r2SCAN on HSE06 geometries predicts that the La(Hf)–Y(Hf) pair in hafnium silicate (HfSiO4) (I4_1/amd) (charge 0, spin 1, about C1 symmetry, nucleus: O with 1 Si at 1.60 Å, 1 Y at 2.29 Å and 1 La at 2.38 Å, 5.39 Å from the atom with the most spin) (remark: the defect's images may have set the spin's place) has an e²qQ/h for ¹⁷O of -4.93 MHz and a net spin within the atom's Voronoi cell of 0.306 electrons.

r2SCAN on HSE06 geometries gives N on O's site next to W on Hf's site in HfZrO4 (Pc) (polar orthorhombic phase, Hf and Zr in alternate (001) planes, charge 0, spin 1/2, on the O site with 2 Hf and 1 Zr at a mean 2.11 Å, about C1 symmetry, nucleus: O with 1 W at 2.09 Å, 2 Zr at 2.14 to 2.28 Å and 1 Hf at 2.38 Å, 2.09 Å from the atom with the most spin) an e²qQ/h for ¹⁷O of -2.20 MHz and a net spin within the atom's Voronoi cell of 0.032 electrons.

r2SCAN on HSE06 geometries gives the Ni(Al) defect in sapphire (alumina) (charge -2, spin 1/2, about C1 symmetry, nucleus: O with 3 Al at 1.78 to 1.86 Å and 1 Ni at 1.98 Å, 1.98 Å from the atom with the most spin) an e²qQ/h for ¹⁷O of 2.01 MHz and a net spin within the atom's Voronoi cell of 0.008 electrons.

r2SCAN on HSE06 geometries gives Cu on Ge's site in rutile GeO2 (P42/mnm) (charge 0, spin 3/2, about Cs symmetry, nucleus: O with 2 Ge at 1.85 Å and 1 Cu at 1.95 Å, 1.95 Å from the atom with the most spin, mean of 2 alike) an e²qQ/h for ¹⁷O of 7.82 MHz and a net spin within the atom's Voronoi cell of 0.142 electrons.

r2SCAN on HSE06 geometries gives the Al(Hf)–Ti(Hf) pair in m-hafnium oxide (charge 0, spin 1/2, about C1 symmetry, nucleus: O with 3 Hf at 2.02 to 2.16 Å, 2.97 Å from the atom with the most spin) (remark: a lower, rearranged state exists) an e²qQ/h for ¹⁷O of -0.89 MHz and a net spin within the atom's Voronoi cell of 0.026 electrons.

r2SCAN on HSE06 geometries gives the F(O)–Sc(Mg) pair in B1 magnesium oxide (charge +1, spin 1/2, about C2v symmetry, nucleus: O with 5 Mg at 2.04 to 2.12 Å and 1 Sc at 2.16 Å, 2.16 Å from the atom with the most spin) an e²qQ/h for ¹⁷O of -0.72 MHz and a net spin within the atom's Voronoi cell of 0.040 electrons.

r2SCAN on HSE06 geometries gives Al on Ga's site next to Zn on Ga's site in β-Ga2O3 (C2/m) (charge +1, spin 1, on the Ga site with 4 O at a mean 1.84 Å and the Ga site with 6 O at a mean 2.00 Å, about C1 symmetry, nucleus: O with 1 Ga at 1.92 Å, 1 Al at 1.97 Å and 1 Zn at 2.02 Å, with the most spin) an e²qQ/h for ¹⁷O of -7.87 MHz and a net spin within the atom's Voronoi cell of 0.624 electrons.

r2SCAN on HSE06 geometries gives Pd on Ti's site in rutile TiO2 (P42/mnm) (charge -2, spin 1, about D2h symmetry, nucleus: O with 2 Ti at 1.86 Å and 1 Pd at 2.10 Å, 2.1 Å from the atom with the most spin, mean of 2 alike) an e²qQ/h for ¹⁷O of -2.93 MHz and a net spin within the atom's Voronoi cell of 0.051 electrons.

r2SCAN on HSE06 geometries gives the Ir(Zr) defect in baddeleyite (zirconia) (charge 0, spin 1/2, about C1 symmetry, nucleus: O with 1 Ir at 2.12 Å and 3 Zr at 2.18 to 2.41 Å, 2.12 Å from the atom with the most spin) an e²qQ/h for ¹⁷O of -4.16 MHz and a net spin within the atom's Voronoi cell of 0.026 electrons.

r2SCAN on HSE06 geometries gives the Co(Y) defect in cubic yttrium oxide (charge +2, spin 3, on the Y site with 6 O at a mean 2.28 Å, about C1 symmetry, nucleus: O with 1 Co at 1.85 Å and 3 Y at 2.41 to 2.48 Å, 1.85 Å from the atom with the most spin) (remark: a lower, rearranged state exists) an e²qQ/h for ¹⁷O of -2.50 MHz and a net spin within the atom's Voronoi cell of 0.400 electrons.

DD-PBE0 on HSE06 geometries predicts that the P(Si) defect in zircon-type ZrSiO4 (charge 0, spin 1/2, about Cs symmetry, nucleus: O with 1 Si at 1.61 Å and 2 Zr at 2.19 to 2.21 Å, 2.21 Å from the atom with the most spin, mean of 2 alike) (remark: this charge is never the stable one; the sign means little, as η is near 1) has an e²qQ/h for ¹⁷O of -2.72 MHz.

r2SCAN on HSE06 geometries gives the Cu(Zn)–Li(Zn) pair in zincite (zinc oxide) (charge 0, spin 1, about Cs symmetry, nucleus: O with 1 Cu at 1.90 Å and 3 Zn at 2.02 to 2.04 Å, 1.9 Å from the atom with the most spin, mean of 2 alike) an e²qQ/h for ¹⁷O of -3.51 MHz and a net spin within the atom's Voronoi cell of 0.206 electrons.

r2SCAN on HSE06 geometries gives the Cd(Ti) defect in tetragonal strontium titanate (I4/mcm) (charge -1, spin 1/2, about C1 symmetry, nucleus: O with 2 Ti at 1.89 to 2.06 Å and 2 Sr at 2.72 to 2.74 Å, 2.69 Å from the atom with the most spin) (remark: this charge is never the stable one; some of the distortion may be the host's own; the sign means little, as η is near 1) an e²qQ/h for ¹⁷O of 1.09 MHz.